Computed values

With DFT (PBEsol), we obtain for LiSrZnF6(11-20) surface [P312, no. 149] (film 7.7 angstroms in thickness) a specific surface energy of 0.42 J/m^2.

Calculations on ZrMoSi(001) surface [Pnma, no. 62] (film 16.3 angstroms in thickness) with DFT-LDA (remark: doubtful: it includes the strain energy of another functional's geometry) yield a specific surface energy of 2.68 J/m^2.

Calculations on a neutral missing titanium atom in TiIrSi [Pnma, no. 62] (24-atom simulation cell, with respect to the elemental phases) with r2SCAN meta-GGA yield a formation energy of 3.26 eV.

With MACE-MPA-0 (machine-learned potential), we obtain for Y3InO [P6_3/mmc, no. 194] a bulk modulus of 62 GPa.

Calculations on Na substituting for Rb in RbKCl2 [Fm-3m] (1 in 8) with PBE0 yield a calculated max. energy gap near EF of 6.871 eV and a calculated energy gap between occupied and unoccupied states of 6.871 eV.

Calculations on a neutral boron interstitial in Hf4NO [P-1, no. 2] (36-atom simulation cell, with respect to the elemental phases) with DFT (PBEsol) yield a formation energy of -0.33 eV.

Calculations on a tungsten substitutional on scandium (next to 2 As, 3 Sb and 1 Te) in Sc4Sb2AsTe [P2/m, no. 10] (1 of 16 replaced) with r2SCAN meta-GGA yield a cell parameter a of 7.048 Å, a unit-cell parameter b of 4.062 Å, a c-axis lattice parameter of 7.042 Å, a ⟨d⟩ from the doped site to its 6 NNs of 2.818 Å and a volume change per atom of -1.404 %.

Calculations on La3AgO6 [P2/m, no. 10] with TPSS yield a calculated energy gap of 1.24 eV.